Calculated properties

* Ca3 Mo1 N4 in Pnma, #62: DFT-HSE06 computed direct band gap 3.10 eV, computed band gap including spin-orbit coupling 2.93 eV
* Ba1 Ga1 Ge1 N1 Sr1 in P2₁/m, #11: DFT-HSE06 computed direct band gap 0.92 eV, computed band gap including spin-orbit coupling 0.36 eV
* Ba1 C1 Cl1 N1 S1 in P2₁/m, #11: DFT-HSE06 computed direct band gap 5.38 eV, computed band gap including spin-orbit coupling 5.24 eV
* At1 Bi2 O4 Y1 in P4/mmm, #123: DFT-HSE06 computed direct band gap 1.85 eV, computed band gap including spin-orbit coupling 0.63 eV, computed direct band gap with SOC 0.63 eV
* O8 Pb2 Pt3 in C2/m, #12: DFT-HSE06 computed direct band gap 2.42 eV, computed band gap including spin-orbit coupling 2.09 eV, computed direct band gap with SOC 2.49 eV
* Ba1 O6 Os1 Pb1 in P312, #149: DFT-HSE06 computed direct band gap 1.36 eV, computed band gap including spin-orbit coupling 0.94 eV, computed direct band gap with SOC 1.02 eV
* Li1 Mo1 O11 P2 W1 in Cm, #8: DFT-HSE06 computed direct band gap 2.70 eV
* C12H14O6 in C2221: DFT-HSE06 computed direct band gap 5.08 eV, computed band gap including spin-orbit coupling 5.06 eV
* Br6 K1 Sr1 Tb1 in P3̄1c, #163: DFT-HSE06 (remark: 4f levels left out) computed direct band gap 5.74 eV
* Mo1 S4 Se4 W3 in P3m1, #156: DFT-HSE06 computed direct band gap 1.27 eV, computed band gap including spin-orbit coupling 0.97 eV, computed direct band gap with SOC 0.97 eV
* Ba2SrB6O12 in R-3c: DFT-HSE06 computed direct band gap 6.66 eV, computed band gap including spin-orbit coupling 6.49 eV
* Cu1 In4 S8 Sb1 in R3m, #160: DFT-HSE06 computed direct band gap 1.12 eV, computed band gap including spin-orbit coupling 0.36 eV, computed direct band gap with SOC 1.12 eV
* Eu1 F8 Li2 Sc1 in I4̄, #82: DFT-HSE06 computed direct band gap 5.40 eV
* F6 Ru1 Y1 in C2/m, #12: DFT-HSE06 computed direct band gap 2.64 eV
* Ge1 O8 Si3 in P3₂21, #154: GW (G₀W₀@r2SCAN) computed direct band gap 8.89 eV, quasiparticle weight at the valence band maximum 0.81, spectral weight of the quasiparticle peak at the CBM 0.87, computed band gap including spin-orbit coupling 8.85 eV, computed direct band gap with SOC 8.89 eV
* C1 I14 Zr6 in Cmce, #64: DFT-HSE06 computed direct band gap 1.33 eV, computed band gap including spin-orbit coupling 1.26 eV, computed direct band gap with SOC 1.30 eV